HSE06 (partly with r2SCAN force constants) + T-matrix and Boltzmann transport run on germanium (Ge), chromium in an interstitial position, q = +1, 5 unpaired spins, without phonon-carrier scattering (remark: the same calculation in r2SCAN missed its lab check on dopants that give free carriers; leaves out scattering by the defect's spin or reorientation) finished: threshold defect concentration (lowering the lattice thermal conductivity at 300 K by 10%) = 1.7e+19 cm⁻³, threshold defect concentration (lowering the lattice thermal conductivity at 300 K by 50%) = 3.5e+20 cm⁻³
r2SCAN + T-matrix and Boltzmann transport run on ZnInGaO4 (space group R3m), Co on Zn's site, ordered model, charge +1, 4 unpaired electrons, no free-carrier scattering, averaged over directions (remark: this method missed its lab check on dopants that give free carriers; the defect's scattering is probably a little low; leaves out scattering by the defect's spin or reorientation; the change in the bonds probably reaches beyond the atoms calculated; the real, disordered material conducts heat much less well) finished: threshold defect concentration (lowering the lattice thermal conductivity at 300 K by 10%) = 1.6e+20 cm⁻³
PBEsol (partly with r2SCAN force constants) + T-matrix and Boltzmann transport run on zinc telluride (ZnTe), oxygen dopant on a tellurium site, uncharged defect, oxygen relaxed away from the ideal site (remark: the same calculation in r2SCAN missed its lab check) finished: threshold defect concentration (lowering the lattice thermal conductivity at 300 K by 10%) = 1.6e+18 cm⁻³, threshold defect concentration (lowering the lattice thermal conductivity at 300 K by 50%) = 3.6e+19 cm⁻³
r2SCAN + T-matrix and Boltzmann transport run on bixbyite indium(III) oxide (space group Ia-3), beryllium dopant on an indium site, Be displaced from the C2 In site on relaxation, q = +3, without phonon-carrier scattering (remark: this method missed its lab check on dopants that give free carriers; the defect's scattering is probably a little low) finished: threshold defect concentration (lowering the lattice thermal conductivity at 300 K by 10%) = 2.8e+19 cm⁻³, threshold defect concentration (lowering the lattice thermal conductivity at 300 K by 50%) = 4.8e+20 cm⁻³